PBE+rVV10L gives W3TiS7Se (P3m1) (remark: doubtful: it includes the strain energy of another functional's geometry) a formation energy from the elements of -0.92 eV/atom. PBEsol gives PtPd2NiSi4 (Pm) (+1% uniaxial strain along [010]) a distance from platinum to the furthest atom in its first coordination sphere of 2.832 angstrom and a strain averaged over the two transverse directions of -0.407 %. r2SCAN predicts that Sc2AlN3 (Immm) has a volume of 10.5 Å3/atom. PBE gives Ag2Cu3InSn2 (Pm) a volume of 18.6 Å3/atom.